## an isolated pair of neutral Ca and Tc atoms, lowest electronic state found, head-on collision, by centre-of-mass energy
scalar-relativistic ωB97M-V results
remark: not checked against measurements
r$_{min}$ at 1000 eV: 0.574 Å
r$_{min}$ at 3000 eV: 0.393 Å

## isolated system of one neutral selenium atom and one neutral osmium atom, lowest electronic state found, head-on collision, vs. center-of-mass energy
scalar-relativistic CCSD(T) results
remark: not checked against measurements
r$_{min}$ at 300 eV: 0.917 Å
r$_{min}$ at 1000 eV: 0.679 Å
r$_{min}$ at 3000 eV: 0.503 Å

## isolated system of one neutral nickel atom and one neutral zirconium atom, lowest electronic state found, head-on collision, vs. center-of-mass energy
scalar-relativistic PBE0 results
remark: not checked against measurements
r$_{min}$ at 1 eV: 1.659 Å
r$_{min}$ at 3 eV: 1.577 Å
r$_{min}$ at 10 eV: 1.422 Å
r$_{min}$ at 30 eV: 1.236 Å
r$_{min}$ at 100 eV: 1.005 Å
r$_{min}$ at 300 eV: 0.799 Å

## isolated system of one neutral hydrogen atom and one neutral gallium atom, lowest electronic state found, head-on collision, vs. center-of-mass energy
scalar-relativistic LDA results
remark: not checked against measurements
r$_{min}$ at 1 eV: 1.075 Å
r$_{min}$ at 3 eV: 1.001 Å
r$_{min}$ at 10 eV: 0.848 Å
r$_{min}$ at 30 eV: 0.652 Å
r$_{min}$ at 100 eV: 0.4355 Å
r$_{min}$ at 300 eV: 0.2863 Å

## isolated system of one neutral hydrogen atom and one neutral arsenic atom, lowest electronic state found, head-on collision, vs. center-of-mass energy
scalar-relativistic LDA results
remark: not checked against measurements
r$_{min}$ at 1000 eV: 0.1667 Å
r$_{min}$ at 3000 eV: 0.0858 Å

## isolated system of one neutral sulfur atom and one neutral vanadium atom, lowest electronic state found, head-on collision, vs. center-of-mass energy
scalar-relativistic MP2 results
remark: not checked against measurements
r$_{min}$ at 3000 eV: 0.3018 Å

## isolated system of one neutral germanium atom and one neutral xenon atom, lowest electronic state found, head-on collision, vs. center-of-mass energy
scalar-relativistic r²SCAN results
remark: not checked against measurements
r$_{min}$ at 1 eV: 2.334 Å
r$_{min}$ at 3 eV: 2.100 Å
r$_{min}$ at 10 eV: 1.798 Å
r$_{min}$ at 30 eV: 1.502 Å
r$_{min}$ at 100 eV: 1.174 Å
r$_{min}$ at 300 eV: 0.910 Å

## isolated system of one neutral rhodium atom and one neutral hafnium atom, lowest electronic state found, head-on collision, vs. center-of-mass energy
scalar-relativistic Hartree-Fock results
remark: not checked against measurements
r$_{min}$ at 300 eV: 0.938 Å
r$_{min}$ at 1000 eV: 0.713 Å
r$_{min}$ at 3000 eV: 0.526 Å